DFT results

Crystal	Space group	Case	Method	Remark	Substitution energy [eV]
Mg3Y3AgCuZn	P3, no. 143	substitutional Sn on the Zn site, substituted fraction x = 1/6	DFT (PBEsol)	-	-1.23
La6BiSe5	C2/m, no. 12	substitutional S on the Se site (site 1 of 3), substituted fraction x = 1/15	MACE-MPA-0 (machine-learned potential)	-	-0.25
GaAl3N3P	Cm, no. 8	substitutional Si on the Ga site, substituted fraction x = 1/4	r2SCAN meta-GGA	-	1.35
Y2ZnAl	Fm-3m	Mg substituting for Zn, 1 in 8	r²SCAN+D3(BJ)-ATM	-	0.32
CaV2O5	P2_1/m, no. 11	substitutional Ag on the vanadium site, substituted fraction x = 1/8	HSE06 hybrid DFT	-	8.90
K2HfH6	P-62m, no. 189	substitutional Na on the K site, substituted fraction x = 1/12	r2SCAN meta-GGA	-	0.28
Cu3AsSe4	I-42m, no. 121	substitutional W on the Cu site (site 2 of 2), substituted fraction x = 1/12	r²SCAN+SOC	doubtful: it includes the strain energy of another functional's geometry	1.06
TiWCo3Al3	P-4m2	Hf substituting for W, 1 in 4	DFT (PBEsol)	-	-0.99
cubic zinc telluride	-	substitutional Be on the Zn site, substituted fraction x = 1/16	r²SCAN+D3(BJ)-ATM	-	0.28
CoNi3CuAl5	P4mm, no. 99	substitutional Zn on the Ni site (site 1 of 3), substituted fraction x = 1/12	SevenNet-l3i5 (machine-learned potential)	-	1.36
L10 NbIr	-	substitutional Sb on the Nb site, substituted fraction x = 1/16	HSE06 hybrid DFT	-	0.64
Ca3V2O8	C2/m	Pd substituting for Ca (site 1 of 2), 1 in 12	r²SCAN+rVV10	doubtful: it includes the strain energy of another functional's geometry	7.68